DFT results

Calculations on the (010) facet of Cu4Co3 (Imm2, #44) (8.9 Å film) with r²SCAN yield a work function φ of 4.5 eV.

Calculations on the (100) facet of MgSeO4 (I-4, #82) (8.1 Å film) with PBEsol yield a surface formation energy of 0.3 J/m².

With r2SCAN+SOC, we obtain for the neutral silver vacancy (site 6 of 7) in SnGaAg14 (Amm2, #38) (32-atom cell, from the pure elements) (remark: doubtful: it includes the strain energy of another functional's geometry) a ΔE_f of 0.3 eV.

With HSE06, we obtain for the (100) surface of AuCu5 (Cmmm) (11.0 Å film) a theoretical band gap of 0.0 eV.

With PBEsol, we obtain for the (11-20) facet of LaCaPTe (R3m, #160) (6.5 Å film) a CBM depth below vacuum of 3.1 eV.

Calculations on neutral gallium on the zinc site in GaZnTi2 (P4/mmm, #123) (32-atom cell, from the pure elements) with BEEF-vdW (remark: doubtful: it includes the strain energy of another functional's geometry) yield a ΔE_f of -0.5 eV.

Calculations on substitutional gallium on the magnesium site in zincblende MgTe (1 in 16) with SCAN+rVV10 yield an energy of substitution of 2.3 eV.

Calculations on neutral copper on the rhodium site in CuRh (I41/amd, #141) (32-atom cell, Cu-rich) with rev-vdW-DF2 (remark: doubtful: it includes the strain energy of another functional's geometry) yield a ΔE_f of 0.0 eV.

With BEEF-vdW, we obtain for the (010) facet of Al5Ag3 (Cm, #8) (7.3 Å film) a work function φ of 4.4 eV.

With MS-B86bl, we obtain for a neutral C vacancy (site 4 of 4) in Ti5V3C4 (Cm) (36-atom cell) a density of states within about 0.4 eV of the Fermi energy of 0.758 states/eV per atom.

With MACE-MPA-0 (machine-learned potential), we obtain for Sn2CdBeAs4 (I-42m, #121) a formation enthalpy of -0.1 eV per atom.

Calculations on Cu8Li (C2/m, #12) with OFR2 yield a density of states within about 0.4 eV of the Fermi energy of 0.296 states/eV per atom.

Calculations on the (100) facet of InRh2Hf2 (P4/mbm, #127) (7.5 Å film) with N12 yield a work function φ of 3.6 eV.

Calculations on Al2Mo2VNb3 (C2, #5) with r²SCAN yield a mean separation ⟨d⟩ between vanadium and its 14 closest neighbors of 2.931 Å and a mean separation ⟨d⟩ between niobium and its 14 closest neighbors of 2.935 Å.

With r²SCAN, we obtain for substitutional ruthenium on the aluminum site in 2H delafossite AlCuO2 (12.5% Ru) a lattice parameter a of 2.882 Å, a c-axis length of 11.30 Å, an average distance from the impurity site to the 6 nearest atoms of 2.032 Å and a volume change per atom of 2.667 %.

Calculations on the (11-20) facet of ZnCaSbH (R3m, #160) (6.4 Å film) with HSE06 yield a theoretical band gap of 1.6 eV.

Calculations on the (001) facet of VTiO4 (P21/m, #11) (17.9 Å film) with HSE06 yield a theoretical band gap of 2.7 eV.

With r²SCAN, we obtain for Fe substituting for Zn (site 2 of 3) in HgZn3Se2Te2 (R3m) (1 in 12) (remark: doubtful: the run may have ended in a false, metastable or unconverged electronic or spin state) an average distance from the impurity site to the 4 nearest atoms of 2.558 Å.

With SevenNet-l3i5 (machine-learned potential), we obtain for the (100) surface of Pt2NiCu3 (C2/m) (3.9 Å film) a surface formation energy of 2.0 J/m².

With SevenNet-0 (machine-learned potential), we obtain for Sc2MgSe4 (P-42m, #111) a cell volume per atom of 30 A^3/atom.

With HSE06, we obtain for Hf5ScC6 (C2/m, #12) a theoretical band gap of 0.0 eV.

With PET-OMat-S (machine-learned potential), we obtain for substitutional arsenic on the antimony site in AuZr3Hf3Sb2 (P31m, #157) (1 in 6) an energy of substitution of -0.6 eV.

With TM, we obtain for substitutional silver on the indium site in In3Pd3Mg (R-3m, #166) (1 in 12) (remark: doubtful: it includes the strain energy of another functional's geometry) an energy of substitution of 0.5 eV.

With HSE06, we obtain for the (11-20) facet of PdCaSeO6 (P312, #149) (7.5 Å film) a surface formation energy of 1.4 J/m².